r2SCAN+rVV10 run on clean (110) surface of molybdenum, gain peak (mostly the Si-H stretch of SiH bonded to three Mo) in the infrared difference spectrum (after less before, reacting groups only, field normal to the surface, 20 cm-1 line width) of the step Si2H6 → SiH3* + SiH3*, 1.1 nm² per periodic cell (remark: not checked against measurements; the product may have lower forms) finished: per-cell gain in infrared absorption intensity, given as that of one equally tall line = 68 km/mol
RPBE on rescaled r2SCAN geometries run on Nb (space group Im3̄m, no. 229), suspended (111)-oriented film, 1.82 nm in thickness,, thickness of 19 atomic planes (remark: not checked against measurements) finished: formation energy per atom relative to the parent bulk crystal at 0 K = 0.278 eV/atom, excess energy per unit nominal surface area at 0 K = 2.19 J/m2
ωB97M-V//r2SCAN+rVV10 run on α-AlF₃(011̄2), six-coordinated site, reaction AlCl* + 2 F* → Al vacancy + AlF2Cl(g) at a top Al atom (originally bonded to 6 F), 1.92 nm² slab cell (remark: not checked against measurements) finished: E_des(etch product) = 5.42 eV
rev-vdW-DF2 run on reaction HfHCp(NH)Cl* → HfCp(NH)Cl* + H* on Hf/N-terminated HfN(100) (remark: this method missed its lab check) finished: Ea from the adsorbed reactant = 0.71 eV